Simulation summary

At the r²SCAN+rVV10 level, BCl3 on low-cristobalite SiO2(101) with OSiMe3 and OH densities of 2.4 and 2.4 per nm², respectively (molecularly adsorbed at 0.61 per nm²) (remark: not checked against measurements; distant slab atoms move, so it may depend on the cell's size; one of several forms of this termination; at best metastable, as a reacted form is lower in r2SCAN+rVV10) shows an adsorption energy E_ads (negative = exothermic) of -0.53 eV.
According to DFT (LDA), La/Ta co-substituted Pca2₁ ZrO2 (La on 3.12% of cation sites, Ta on 3.12% of cation sites) (relaxed lattice parameters and positions (zero stress), one Zr30LaTaO64 SQS, no configurational averaging) has a direction-averaged clamped-strain static permittivity of 25.4, a static dielectric constant along the long a axis at fixed strain of 21.9, a strain-clamped static dielectric constant εbb of 27.8 and a static dielectric tensor component ε33 at fixed strain, with 3 along the polar axis c of 26.6.
At the r²SCAN+SOC + Boltzmann transport with a constant mean free path level, K2SnBi [Pbcm] (structure optimized with r2SCAN, axes chosen so that b > a > c) (remark: the same calculation in r2SCAN missed its lab check; without dispersion, so weakly bound layers or chains may lie too far apart; a component's sign depends on the scattering that is assumed; so anisotropic that a polycrystal's value can lie far from the mean) shows an ordinary Hall effect (OHE) coefficient in a weak a-axis magnetic field at 295 K (negative for electrons) of -27.1 ×10⁻¹⁰ m³/C, a low-field ordinary Hall constant at 295 K for a field applied along the b direction (positive if hole-like) of 19.8 ×10⁻¹⁰ m³/C, a weak-field ordinary Hall constant at 295 K for a c-axis field (positive if hole-like) of -582 ×10⁻¹⁰ m³/C and an ordinary ⟨RH⟩ (295 K, B → 0, orientation average) of -196 ×10⁻¹⁰ m³/C.
At the PBEsol ΔSCF on r²SCAN+rVV10 geometries level, a surface O atom (bonded to Hf, and to Mo of the adsorbate; 0.7 Å above the adsorbate-free surface's top heavy atom) beside the adsorbed product of the step O-MoF5* + H2O → O-MoF4(OH)* + HF (earlier: MoF6 binds at O-H and loses F as HF) on hydroxylated monoclinic HfO2 (-111) facet with 2.3 terminal OH and 2.3 μ-OH groups per nm² (θ = 0.76 nm⁻²) (remark: its lab check passed, but had no case like this; the product may have lower forms; less sure, as electrons probably drifted into a level that the hole pulls down) shows an O 1s binding energy (referenced to the vacuum level of the adsorbate-free surface, calibrated to one measured line) of 537.03 eV and an EB(O 1s) − EB(substrate O 1s) of 1.68 eV.
According to LAK on r²SCAN geometries, a Zn atom (neighbours O at 1.94, 1.95, 1.96 and 1.97 Å; nearest metal Ga at 2.95 Å; 5.21 Å from the defect) at an O vacancy holding one H (charge 0; as H on metal; the missing O was bonded to 1 Ga and 3 Zn; nearest metals Ga at 2.0 Å, Zn at 2.0 Å, Zn at 2.3 Å, Zn at 2.6 Å and Ga at 3.5 Å) in amorphous ternary oxide containing gallium and zinc in a mole ratio of 1 to 2 (remark: a learned potential made the glass; this form is never the stable one in HSE06) has a l = 0 component of the spin population in the atom's PAW augmentation sphere of 0.004 electrons, an α minus β p-electron population in the atom's PAW sphere of 0.004 electrons and a nd↑ − nd↓ in the atom's PAW sphere of 0.002 electrons.
According to HSE06//r²SCAN+rVV10, a-TiO2(101) (a = anatase), initially bare, with 3.4 O per nm² each replaced by 2 Br (cell area 1.16 nm²) has an E_VBM − E_vac for the upper half of the slab of -7.98 eV and a LUMO energy of the top half of the slab with respect to the vacuum level of -5.71 eV.
At the PBE0-D3(BJ)//ωB97X-D3(BJ) level, the reactant complex (RC) for the ligand-exchange reaction AlH(CH3)2 + Zn(C2H5)2 → Al(C2H5)(CH3)2 + ZnH(C2H5) in the gas phase (multiplicity = 1) (remark: not checked against measurements) shows a relative enthalpy ΔH at 298 K (isolated reactants taken as zero) of -45.2 kJ/mol.
According to DFT-PBEsol, Ru randomly substituted for Al in RuAl (ruthenium monoaluminide) [Pm-3m] (concentration 24% on the aluminum sublattice, 11.8 per 100 sites overall) has a root mean square deviation (RMSD) of atomic positions from the lattice sites of 0.11 Å and a largest principal strain against the perfect crystal at equal volume (in any cell, uncertain by up to 2 points) of 0.6 %.
According to ωB97M-V//ωB97X-D3(BJ), the gas-phase reaction MoCl5 + Si(CH3)(OSiH3)3 → Mo(CH3)Cl4 + SiCl(OSiH3)3 (second reactant: a molecular model of a methyl; surface modeled: a low-k organosilicate) (remark: not checked against measurements) has a heat of reaction ΔH at 298 K of -17.2 kJ/mol, a reaction Gibbs energy ΔrG at 100 °C and 1 bar of -28.1 kJ/mol, a reaction Gibbs energy ΔrG at 200 °C and 1 bar of -30.1 kJ/mol, a reaction Gibbs energy ΔrG at 300 °C and 1 bar of -32.1 kJ/mol and a reaction Gibbs energy ΔrG at 400 °C and 1 bar of -33.9 kJ/mol.
At the DFT-PBEsol level, the osmium vacancy in Os2Al3 [I4/mmm] (remark: the same calculation in r2SCAN missed its lab check on diffusion in compounds; uses lower magnetic states in which it wasn't relaxed) shows a defect formation energy (effective), E_f^eff, for the on-stoichiometry crystal at 300 °C of 1.85 eV.
According to r²SCAN+rVV10//rev-vdW-DF2, CHOH on Si-terminated tetragonal WSi2(112) (remark: the same calculation in rev-vdW-DF2 missed its lab check; the surface itself rearranges) has a formation energy w.r.t. CH4(g) + H2O(g) + H2(g) of 1.36 eV.
At the DFT (r2SCAN) level, the 12 O atoms (those within 4 Å of the defect) at an O vacancy (charge 0; the missing O was bonded to 2 In and 2 Zn; nearest metals Zn at 1.6 Å, In at 1.7 Å, In at 2.4 Å, Zn at 2.4 Å and Zn at 3.7 Å) in amorphous multicomponent oxide with In, Ga and Zn cations in a mole ratio of 2:1:3 (remark: not checked against measurements; a learned potential made the glass) shows an average O 1s XPS binding-energy shift (initial-state approximation, referenced to the same atoms without the defect) of -0.13 eV.
At the RPBE + defect scattering theory level, Cd on Nb's site in Nb [Im-3m] shows a Δρ0/c in the dilute limit of 4.44 μΩ cm per at.%.
According to B2GP-PLYP-D3(BJ)//ωB97X-D3(BJ), the gas-phase dissociative electron attachment e⁻ + Ga(vinyl)3 → Ga(vinyl)2 + C2H3⁻ (remark: not checked against measurements) has a minimum energy thermochemically required for the reaction at 0 K of 3.06 eV.
At the hybrid DFT (HSE06) level, V_O near the interfaces of a HfO2/SiO2 bilayer on Si(001) (0.7 Å into the amorphous SiO2 from interface 1, the upper (001) face of Si against SiO2, total charge 0, reaction: Si-Si + HF → Si-F + H-Si) (remark: one path at one site in one model; an end point may not be fully relaxed; the path dips below its start; the reactants have a lower arrangement; not checked against measurements) shows a ΔEIS vs. neutral site + HF(g) of -0.08 eV.
At the optB88-vdW//rev-vdW-DF2 level, Ru(CH3C(O)CC(CH3)O)(acac)(CO)2 adsorbed on Ru/Si-terminated CsCl-type RuSi(110) (acac: acetylacetonate) (remark: the same calculation in rev-vdW-DF2 missed its lab check) shows a ΔEf [Ru(s), CH4(g), H2O(g), H2(g) reference] of 12.19 eV.